First-principles data

Compound; System; Method; Remark; Result
CH3F adsorbed on Rh(100); -; r2SCAN+rVV10//rev-vdW-DF2; the same calculation in rev-vdW-DF2 missed its lab check; "adsorption energy E_ads (negative = bound) -0.36 eV; formation energy referenced to gas-phase CH₄, HF and H₂ 0.84 eV"
the reaction Co(CH2CHCH2)(CO)3* → Co(CO)3* + CH2CHCH2* on Co/Si-terminated CoSi2(110); -; optB88-vdW//rev-vdW-DF2; "this method puts whole depositions too far uphill; an adsorbed state has a lower form, perhaps behind a barrier"; ΔrE for separately adsorbed species -2.37 eV
hydroxylated α-Al2O3(0001), with 15.3 bridging OH per nm²; reaction O-H* + Al(OMe)3 → O-Al(OMe)2* + MeOH (first ligand exchange), 1.37 nm² cell; r2SCAN+rVV10; -; d(Al–O) of the new bond in the product 1.74 Å
a-In-Zn-O (cation ratio In:Zn = 1:5); "Zn atom (neighbours O at 1.91, 1.94 and 2.03 Å; H at 1.65 Å; nearest metal Zn at 2.86 Å; 1.65 Å from the defect) at interstitial H (charge -1; as H on metal; nearest metals Zn at 1.7 Å, Zn at 1.7 Å, Zn at 2.1 Å, Zn at 2.6 Å and In at 3.1 Å)"; r²SCAN; "such values missed their lab check; a learned potential made the glass; usually not the lowest form at this charge"; "C_Q(⁶⁷Zn) -18.4 MHz; EFG tensor asymmetry 0.57"